Computed values

| Crystal | Space group | Theory | Result |
|---|---|---|---|
| Cd2Na14O9 | P-3 | r2SCAN meta-GGA | mean atomic volume 14.7 A^3/atom |
| Nb3B2C | Cmmm | r2SCAN meta-GGA | enthalpy of formation -0.71 eV atom⁻¹ |
| cadmium disulfate (CdS2O7) | P-1 | r2SCAN meta-GGA | magnetic moment 0.00 μB per atom |
| Li7Cd4In2P7 | Cm | r2SCAN meta-GGA | enthalpy of formation -0.55 eV atom⁻¹ |